First-principles data

crystal; space group; case; method; remark; result
Ti2Ni; -; (101) film, about 14 Å thick ({310} on the underlying cubic axes), with Zr for the outermost Ti; DFT-LDA; -; near-Fermi-level density of states (DOS, window half-width ≈ 0.2 eV) 0.915 states/eV per atom
RbLiRhF6; P312; (11-20) surface, 5.3 Å film; r²SCAN+rVV10; -; surface energy 0.8 J/m^2
AgCuGeTe4Zn; I-4, tetragonal; Cd incorporated on the Zn sublattice (Cd_{Zn}), 1 out of 5; r²SCAN+SOC; -; near-Fermi-level density of states (DOS, window half-width ≈ 0.4 eV) 0.123 states/eV per atom
ClNb3S17Te6W9; P31m, trigonal; -; DFT (r2SCAN); -; near-Fermi-level density of states (DOS, window half-width ≈ 0.4 eV) 0.226 states/eV per atom
RhSnTe; P21/c, monoclinic; (100) surface, film thickness 11.8 Å; DFT (r2SCAN); -; "avg. NN distance r_NN 2.607 Å; separation of the film's two opposite outermost atomic planes 10.10 Å; minimum nearest-neighbour distance 2.541 Å"
SSeZr; P2/m, monoclinic; free-standing 2D crystal, 3-layer slab; r²SCAN+rVV10; -; electron effective mass 0.43 m0
CoFeGaRu; F-43m, cubic; -; PET-OMat-S (machine-learned potential); -; "polycrystalline shear modulus in the Voigt-Reuss-Hill approximation 82.51 GPa; VRH Young's modulus 215.5 GPa; c11 250.4 GPa; c12 152.3 GPa; c44 116.9 GPa; ν_VRH 0.306"
TaIrO4; C2/m; (100) surface, 5.9 Å film; MS0; -; E_vac − E_CBM 5.2 eV
AsSn4Te7; P-3m1, trigonal; Br incorporated on the Te sublattice (Br_{Te}) (site 4 of 4), 1 out of 21; OFR2; -; near-Fermi-level density of states (DOS, window half-width ≈ 0.4 eV) 0.412 states/eV per atom
BiS3Sb; C2/m, monoclinic; free-standing 2D crystal, 1 ML; r²SCAN+D3(BJ); -; E_vac − E_VBM 6.4 eV
Ni6SbTe2; I4mm, tetragonal; Se incorporated on the Te sublattice (Se_{Te}) (8-fold site), 1 out of 8; DFT (PBEsol); -; near-Fermi-level density of states (DOS, window half-width ≈ 0.4 eV) 0.724 states/eV per atom
ordered SrTa0.5Nb0.5O3; P4/mmm, tetragonal; neutral Ta self-interstitial (Ta_{i}), 30 atoms per supercell, pure elements as reference; DFT (r2SCAN); -; E_f 8.0 eV
AuGaTe2; Ibam, orthorhombic; free-standing 2D crystal, 2-layer slab; HSE06+D3(BJ); -; electron effective mass 0.19 m0
Au8Ga2Mg; C2/m, monoclinic; (100) surface, film thickness 14.2 Å; PET-OMat-S (machine-learned potential); -; surface energy 0.6 J/m^2
CoHfNi4; F-43m, cubic; -; DFT (r2SCAN); -; lattice parameter a 6.643 Å
ordered TiV4Ge0.5Si2.5; P1, triclinic; neutral Ti vacancy (Vac_{Ti}), supercell size: 32 atoms; DFT (PBEsol); doubtful: it relaxed to a cell whose proportions differ from the given one's by over 8%; near-Fermi-level density of states (DOS, window half-width ≈ 0.4 eV) 0.796 states/eV per atom
Ge3LaNi; I4mm, tetragonal; (100) surface, film thickness 4.4 Å; hybrid DFT (HSE06); doubtful: it includes the strain energy of another functional's geometry; surface energy 0.9 J/m^2
B19 MoRh; Pmma; -; DFT-LDA; doubtful: it includes the strain energy of another functional's geometry; ΔH_f -0.2 eV atom⁻¹
C2SiTi; P-4m2, tetragonal; (100) surface, film thickness 14.3 Å; HSE12s; -; computed E_gap 1.1 eV
AlNiTa4; P4/mcc, tetragonal; -; DFT (r2SCAN); -; "lattice parameter a 6.293 Å; lattice constant c 4.953 Å"
ordered Ta0.25Nb0.75O2; Immm, orthorhombic; (001) surface, film thickness 3.5 Å; DFT (r2SCAN); -; workfunction 5.5 eV
NiPdPtSi2; Pmc21, orthorhombic; -; PET-OMat-S (machine-learned potential); -; "maximum zone-centre vibrational frequency of the computational cell 408.7 cm-1; mixing energy relative to PdNi2Si2 and PdPt2Si2 in the P4/mbm structure 20.08 meV atom⁻¹"
Ge5Sb3; Pm-3m; -; DFT (r2SCAN); -; "density 6.585 g/cm^3; avg. NN distance r_NN 2.842 Å; lattice parameter a 5.685 Å; mean Sb–neighbor distance (3 nearest neighbors) 2.842 Å; mean Ge–neighbor distance (3 nearest neighbors) 2.842 Å"
Bi2InSr; P4/mmm, tetragonal; neutral Bi vacancy (V_{Bi}), 32 atoms per supercell, pure elements as reference; hybrid DFT (HSE06); doubtful: it includes the strain energy of another functional's geometry; E_f 0.8 eV
Co3Fe3Ni2Pt2; P4mm, tetragonal; -; EAM (force field); doubtful: it relaxed to a cell whose proportions differ from the given one's by over 8%; lowest optical-branch frequency at the BZ center (negative for an imaginary mode) 65.77 cm-1
LaZrNi4Ga2; P-6m2; Fe substituting for Ni (10-fold site), 25% Fe; DFT (r2SCAN); -; "lattice parameter a 4.153 Å; lattice constant c 8.952 Å; mean dopant-site bond length (CN = 10) 2.750 Å; volumetric strain based on volume per atom 3.469 %"
Al3PtRu2; Cmmm, orthorhombic; (100) surface, film thickness 8.4 Å; DFT (PBEsol); -; near-Fermi-level density of states (DOS, window half-width ≈ 0.2 eV) 0.619 states/eV per atom
ordered MoS0.5Te1.5; P-6m2, hexagonal; neutral Mo vacancy (V_{Mo}) (site 2 of 3), 36 atoms per supercell, pure elements as reference; r²SCAN+rVV10; -; E_f 3.5 eV
Co6Pd3PtNi6; Fmm2; -; DFT (r2SCAN); -; ΔH_f 0.0 eV atom⁻¹
ordered LaPtSb0.5P0.5; P3m1, trigonal; (11-20) surface, film thickness 4.4 Å; PET-OMat-S (machine-learned potential); -; surface energy 0.8 J/m^2
In4GaPSb4; Cm; (010) surface, 4.5 Å film; hybrid DFT (HSE06); -; E_vac − E_VBM 5.3 eV
Sr2YCu3O6; P4/mmm; (101) surface, 3.6 Å film; r²SCAN+D3(BJ)-ATM; -; workfunction 4.3 eV